DFT results

According to DFT (r2SCAN), Ag3Ga2AlSeS5 (P1, No. 1) has a harmonic average of the effective mass of holes over crystal directions of 0.616 m_e and a mixing energy relative to Ag3Ga2AlSe6 and Ag3Ga2AlS6 in the I-4 structure of 4.895 meV atom⁻¹.

According to DFT (r2SCAN), Ca2MgSe3 (Immm, No. 71) has a harmonic average of the effective mass of holes over crystal directions of 0.468 m_e.

According to PBEsol+D3(BJ), CuAlSeS (Cc, No. 9) has a harmonic average of the effective mass of holes over crystal directions of 0.501 m_e.

At the r²SCAN+rVV10 level, HfVO4 (C2/m, No. 12) (remark: doubtful) shows a harmonic average of the effective mass of holes over crystal directions of 4.050 m_e.

According to mTASK, MgGaAlS3Se (P1, No. 1) has a harmonic average of the effective mass of holes over crystal directions of 1.486 m_e.

According to WC, PbN3Br (Pnma) has a harmonic average of the effective mass of holes over crystal directions of 0.783 m_e.

At the rev-vdW-DF2 level, BiSb7S12 (Pm, No. 6) shows a harmonic average of the effective mass of holes over crystal directions of 2.140 m_e and a mixing energy relative to Sb2S3 and Bi2S3 in the Pnma structure of 1.584 meV atom⁻¹.

At the vdW-DF2 level, CsH2AsO4 (Fdd2) (remark: doubtful) shows a harmonic average of the effective mass of holes over crystal directions of 6.830 m_e.

According to mBJ, InGa2Al3Sb6 (R3, No. 146) has a harmonic average of the effective mass of holes over crystal directions of 0.175 m_e.

At the DFT (PBEsol) level, InAl4As3Sb2 (C2, No. 5) shows a harmonic average of the effective mass of holes over crystal directions of 0.171 m_e, a Voigt–Reuss–Hill shear modulus of 32.20 GPa, a VRH-averaged elastic modulus E of 82.13 GPa, a Poisson's ratio (Voigt–Reuss–Hill average) of 0.275 and an estimated Vickers hardness (empirical correlation) of 4.862 GPa.

At the DFT (PBEsol) level, Cs2PtF4Cl2 (I4/mmm, No. 139) shows a harmonic average of the effective mass of holes over crystal directions of 2.362 m_e, a Voigt–Reuss–Hill shear modulus of 7.05 GPa, a VRH-averaged elastic modulus E of 18.03 GPa, an elastic modulus C11 of 37.96 GPa and an elastic modulus C12 of 9.56 GPa.

According to r²SCAN+D3(BJ), a nanosheet of tin(IV) oxide (P-3m1, No. 164) (3-layer) (remark: doubtful) has a harmonic average of the effective mass of holes over crystal directions of 5.338 m_e.

According to DFT (PBEsol), K4CuAgSb2 (C2/m) has a harmonic average of the effective mass of holes over crystal directions of 1.353 m_e, a Voigt–Reuss–Hill shear modulus of 9.35 GPa, a VRH-averaged elastic modulus E of 24.19 GPa, a highest zone-center phonon frequency of the computed cell of 232.1 cm⁻¹, a mixing energy relative to K2AgSb and K2CuSb in the Cmcm structure of 0.996 meV atom⁻¹ and a Poisson's ratio (Voigt–Reuss–Hill average) of 0.293.

At the rev-vdW-DF2 level, Hf2SnS2Se4 (Cm) (remark: doubtful: the gap is so narrow that the bands may be inverted) shows a harmonic average of the effective mass of holes over crystal directions of 0.267 m_e.

According to hybrid DFT (HSE06), Cs2RbTcO4 (I-42m) (remark: doubtful) has a harmonic average of the effective mass of holes over crystal directions of 8.777 m_e.

At the BEEF-vdW level, MgBeZn2O4 (I-42m, No. 121) shows a harmonic average of the effective mass of holes over crystal directions of 0.894 m_e.